First-principles data

HexSH adsorbed on amorphous SiO2 with 2.1 OSiMe3 and 2.1 OH per nm², coverage 0.69 per nm², intact | r²SCAN+rVV10 (remark: one small patch, and a learned potential made the glass; the surface is metastable, as it has a lower form) | shortest adsorbate-surface H(ads)···Si(surf) contact (non-bonded): 2.89 Å
C2H6/Si0.5Ge0.5(100) adsorption system, clean p(2×2) substrate with buckled dimers, 0.82 intact molecules per nm² | r²SCAN+rVV10 (remark: one random arrangement of the alloy) | shortest adsorbate-surface H(ads)···Si(surf) contact (non-bonded): 2.56 Å | largest C-H bond length change upon adsorption: 0.009 Å | largest Δr(C–C) upon adsorption: -0.002 Å